{"formula": "AlH₂(CH₃) on the Al/Co-terminated (110) surface of CoAl", "xc": "rev-vdW-DF2", "minimum adsorbate–surface Al–Co distance [Å]": 2.35, "nearest-neighbour distance from adsorbate Al to surface Al [Å]": 2.81, "minimum adsorbate–surface H–Co distance [Å]": 1.53, "d(Al–C) in the adsorbate [Å]": 1.95, "d(C–H) in the adsorbate [Å]": 1.10, "d_max(Al-H) within the adsorbate [Å]": 2.02}
{"formula": "shorted FeCAP made of (001)-oriented Pca21 Hf₀.₅Zr₀.₅O₂ and (111)-oriented, tantalum-terminated TaN electrodes", "case": "8 cation monolayers, chemically ordered, rocksalt TaN epitaxially strained to the ferroelectric, atomically sharp interfaces, monodomain, P referenced to the Fm-3m fluorite phase", "xc": "r²SCAN+rVV10", "remark": "not checked against measurements; an electrode reconstructed", "normal component of the zero-field polarization for the geometry of the film's central layers, measured from centrosymmetric cubic fluorite [μC cm⁻²]": 61.5, "electric displacement field (D) at the film midplane [μC cm⁻²]": 63.2, "out-of-plane strain at the film centre with respect to bulk constrained to the same in-plane lattice [%]": -0.4}
{"formula": "a-InGaZnO₄", "case": "O atom (bonded to 3 Ga; 2.52 Å from the defect) at an O vacancy (charge 0; the missing O was bonded to 1 Ga and 2 Zn; nearest metals Ga at 1.5 Å, Zn at 1.5 Å, Zn at 2.2 Å, Ga at 3.2 Å and Ga at 3.6 Å)", "xc": "r²SCAN", "remark": "not checked against measurements; a learned potential made the glass; with the core hole its sign may differ", "O 1s binding energy shift in the initial-state approximation, relative to the O mean in the pristine film [eV]": 0.13, "initial-state ΔBE(O 1s) vs. the same atom without the defect [eV]": -0.17}
{"formula": "reaction Cu(cod)* → Cu(cyclo[CH2CH2CHCHCH2CHCHCH])* + H* on Al-terminated θ-CuAl2(001)", "case": "cod: 1,5-cyclooctadiene", "xc": "rev-vdW-DF2", "remark": "this method puts whole depositions too far uphill", "reaction energy for separately adsorbed reactants and products [eV]": 0.14}
{"formula": "amorphous HfO2 with 6.7 OH per nm²", "case": "reaction O-H* + HfCp(NMe2)3 → O-Hf(C5H5)(NMe2)2* + HNMe2 (HfCp(NMe2)3 = (cyclopentadienyl)tris(dimethylamido)hafnium) at a full inhibitor layer of aniline (bound by aniline + OH* → C6H6N* + H2O; 4.2 per nm²), 1.19 nm² cell", "xc": "r²SCAN+rVV10", "remark": "not checked against measurements; a surface atom is drawn up, over an unknown barrier; one patch of a glass that a learned potential made", "ΔEr for non-interacting reactants going to non-interacting products [eV]": 0.97}
{"formula": "HfSiO4", "sg": "I41/amd", "case": "interstitial Mg", "xc": "DD-RSH-CAM", "nearest-neighbor Mg-O distance (charge state +2) [Å]": 1.88, "nearest-neighbor Mg-O distance (charge state 0) [Å]": 1.85}
{"formula": "amorphous SiO₂ with 4.1×10¹⁴ OH/cm²", "case": "reaction O-H* + RuCp2 → O-Ru(C5H5)* + CpH (RuCp2 = bis(cyclopentadienyl)ruthenium) at a full inhibitor layer of trimethoxy(propyl)silane (bound by Si(nPr)(OMe)3 + H* → SiC5H13O2* + CH4O; 2.8 per nm²), less one molecule per cell,, lateral cell area 1.45 nm², under 10 Pa of gas", "xc": "transition-state theory on r²SCAN+rVV10", "remark": "not checked against measurements; one patch of a glass that a learned potential made; the slab has a lower form; with estimated vibrations", "log10 of the net rate per site in s⁻¹ at 150 °C, for this reaction in the absence of competing ones": -22.0, "log10 of the net rate per site in s⁻¹ at 250 °C, for this reaction in the absence of competing ones": -18.0, "log10 of the net rate per site in s⁻¹ at 350 °C, for this reaction in the absence of competing ones": -15.2}
{"formula": "reaction Mo((CH3)3CN)2(N(CH3)2)2(g) + Zn(C2H5)2(g) → Mo(s) + Zn(g) + 2 CH3C(CH2)CH3(g) + 2 C2H4(g) + 4 HCN(g) + 6 H2(g)", "xc": "optB88-vdW//rev-vdW-DF2", "remark": "this method missed its lab check, putting depositions too far uphill", "reaction energy (electronic) [eV]": 10.78, "ΔrG at 200 °C, pi = 1 bar for every gas [eV]": 0.39, "ΔrG at 300 °C, pi = 1 bar for every gas [eV]": -1.41, "ΔrG at 400 °C, pi = 1 bar for every gas [eV]": -3.22}
{"formula": "elemental silicon", "case": "Tc in an interstitial position, spin magnetic moments of 1 and 2 μB in charge states 0 and -1, respectively", "xc": "HISS", "mass-weighted displacement ΔQ between charge states 0 and -1 [amu^½ Å]": 0.43, "largest single-atom relaxation between charge states 0 and -1 [Å]": 0.02}
{"formula": "CH3 adsorbed on hydroxylated anatase TiO2(001), with 4.7 terminal OH per nm²", "case": "coverage 0.78 per nm², intact", "xc": "r²SCAN+rVV10", "remark": "not checked against measurements; a self-trapped state could be lower; the gap nearly closes, so it's sensitive to the cell and method; the real surface's reconstruction is left out", "adsorption energy, defined as E(adsorbate/surface) − E(surface) − E(free adsorbate) [eV]": -1.28}
{"formula": "gas-phase dissociation Si(OMe)2 → Si(OMe) + OCH3", "xc": "CCSD(T)//ωB97X-D3(BJ)", "remark": "not checked against measurements", "dissociation energy at 0 K [eV]": 4.83}
{"formula": "the reaction SiBr2* → SiBr* + Br* on Si-terminated C54-TiSi2(111) precovered with 17.6 Si per nm²", "case": "1.36 nm² cell", "xc": "harmonic transition-state theory on rev-vdW-DF2", "remark": "this method missed its lab check on clean surfaces' barriers; the layer has a lower arrangement that the search missed; the barrier may be far too high, as the path may not begin at the reactant's lowest pose; the surface itself rearranges; the layer rearranges into a lower form than its reference; the search may have missed a lower arrangement of the layer", "base-10 logarithm of the reactive sticking coefficient at 300 °C": 0.0}
{"formula": "gaseous GeCl3", "case": "name: trichlorogermyl radical", "xc": "binary-encounter-Bethe (BEB) theory on Hartree-Fock orbitals with an ωB97M-V threshold", "remark": "not checked against measurements", "total electron-impact ionization cross section at 70 eV [Å²]": 11.9, "total electron-impact ionization cross section at 100 eV [Å²]": 11.4, "total electron-impact ionization cross section at 200 eV [Å²]": 8.74, "total electron-impact ionization cross section at 500 eV [Å²]": 4.98, "total electron-impact ionization cross section at 1000 eV [Å²]": 2.97}
{"formula": "RhCl(CO)₂ + HCOOH → Rh(HCOO)(CO)₂ + HCl (gas-phase protonolysis)", "xc": "ωB97M-V//ωB97X-D3(BJ)", "κ_Eck at 100 °C for the highest-lying TS": 1, "κ_Eck at 200 °C for the highest-lying TS": 1, "κ_Eck at 300 °C for the highest-lying TS": 1, "κ_Eck at 400 °C for the highest-lying TS": 1}
{"formula": "reaction of AlCl₃ with Si₂H₆ to form Al(SiH₃)Cl₂ and SiH₃Cl in the gas phase", "xc": "ωB97X-D3(BJ)", "interatomic distance R(Al-Si) of the newly created bond in the first product [Å]": 2.42, "Mayer bond order of the new Al-Si bond in the first product": 0.97, "q_Hirshfeld(Al) in product 1 [e]": 0.45, "distance between the newly bonded Si and Cl atoms in the second product [Å]": 2.05, "Mayer bond order (MBO) of the newly formed Si–Cl bond in the second product": 1.13, "Hirshfeld atomic charge of Si in the second reaction product [e]": 0.34}
{"formula": "CH₃O adlayer on the Si-terminated IrSi(011) surface (axes b < a < c)", "case": "periodic surface cell of 1.57 square nanometres", "xc": "rev-vdW-DF2", "electron work function at a surface coverage of 5.1 nm⁻² [eV]": 4.55, "adsorbate Bader charge, averaged over the adlayer, at 5.1 adsorbates/nm² [e]": -0.79}
{"formula": "Si substituting for Al at the Σ7 (321)[-111] symmetric tilt grain boundary in CsCl-type NiAl", "case": "one solute atom per 0.92 nm²", "xc": "RPBE", "remark": "not checked against measurements", "solute-induced change in the work of separation per solute atom in the Rice-Wang model, solute staying where cleavage leaves it (negative = embrittling) [eV]": 0.13}
{"formula": "amorphous 4:1:1 indium-gallium-zinc oxide", "case": "Ga atom (bonded to 5 O at 1.90 to 2.07 Å), pristine, quenched model 4", "xc": "r²SCAN", "remark": "such values missed their lab check; a learned potential made the glass", "⁷¹Ga quadrupolar coupling constant C_Q [MHz]": -11.5, "asymmetry parameter of the nuclear quadrupole interaction": 0.52}
{"formula": "aluminium nitride", "case": "Ni in an interstitial position, charge state +2, 2 unpaired electrons, free-carrier scattering neglected, directionally averaged", "xc": "HSE06 (partly with r²SCAN force constants) + T-matrix and Boltzmann transport", "remark": "the same calculation in r2SCAN missed its lab check on dopants that give free carriers; the defect's scattering is probably a little low; leaves out scattering by the defect's spin or reorientation", "concentration of defects at which the phonon thermal conductivity at 300 K falls by 10% [cm⁻³]": 5.7e+18, "concentration of defects at which the phonon thermal conductivity at 300 K falls by 50% [cm⁻³]": 7.7e+19}
{"formula": "short-circuited capacitor of tetragonal P4mm PbTiO₃(001) with Ir-terminated IrAl(001) electrodes", "case": "abrupt interfaces, CsCl-type IrAl strained to match a single-domain, PbO-terminated film of 17 cation planes", "xc": "PBEsol on r²SCAN+rVV10 geometries", "remark": "the same calculation in HSE06 missed its lab check; the electrode is strained by up to 8.3%; sensitive to the k-mesh", "Schottky barrier for electrons ΦBn (P away from the contact) [eV]": 0.68, "electron Schottky barrier height with polarization pointing toward the interface [eV]": 0.64, "Schottky barrier for holes ΦBp (P away from the contact) [eV]": 1.01, "p-type Schottky barrier with polarisation pointing towards the interface [eV]": 1.04}
{"formula": "gallium mononitride", "sg": "P6₃mc", "case": "boron on the gallium site at the undissociated basal-plane screw dislocation, Burgers vector 1/3⟨11-20⟩, line along ⟨11-20⟩, core structure: shuffle set, in the middle of a six-membered ring, one defect per 12.7 Å of line", "xc": "HSE06 on r²SCAN geometries", "remark": "not checked against measurements", "thermodynamically stable defect charge state at the core, midgap Fermi level [e]": 0.00, "ground-state charge of the defect in bulk material away from the dislocation, EF at the middle of the band gap [e]": 0.00, "+1/0 charge-state transition energy at the dislocation core, referenced to the bulk valence band edge [eV]": 1.14}
{"formula": "Te-doped m-HfO₂ (P21/c), 6.25 cat% Te", "case": "σ = 0, single SQS configuration, Hf₃₀Te₂O₆₄", "xc": "r²SCAN+rVV10", "effective coordination number of tellurium": 4.1, "mean bond distance of Te to its bonded neighbours [Å]": 2.029, "effective coordination number of hafnium": 6.8, "mean bond distance of Hf to its bonded neighbours [Å]": 2.129, "effective coordination number of oxygen": 3.4, "mean bond distance of O to its bonded neighbours [Å]": 2.127}
{"formula": "O vacancy with added F near the interface of Al2O3 on As-terminated In0.5Ga0.5As(001)", "case": "1.0 Å into the amorphous Al2O3 from interface 1, the upper As-terminated (001) face of In0.5Ga0.5As against Al2O3", "xc": "r²SCAN", "remark": "one site in one model; includes a wider rearrangement of the stack; not checked against measurements", "binding energy (positive if bound) relative to interstitial F 4.9 Å into the amorphous Al2O3 (Fermi level at the VBM of In0.5Ga0.5As) [eV]": 0.51, "binding energy (positive if bound) relative to interstitial F 4.9 Å into the amorphous Al2O3 (Fermi level at mid-gap of In0.5Ga0.5As) [eV]": 0.32, "binding energy (positive if bound) relative to interstitial F 4.9 Å into the amorphous Al2O3 (Fermi level at the CBM of In0.5Ga0.5As) [eV]": 0.13}
{"formula": "Ca₂ZrO₄ in the Ruddlesden-Popper structure", "case": "stress-free, space group Pbca", "xc": "r²SCAN+rVV10", "remark": "not checked against measurements", "O weight at the valence band maximum (VBM)": 0.94, "Ca weight at the valence band maximum (VBM)": 0.05, "CBM Zr fraction": 0.82, "CBM Ca fraction": 0.12, "CBM O fraction": 0.05}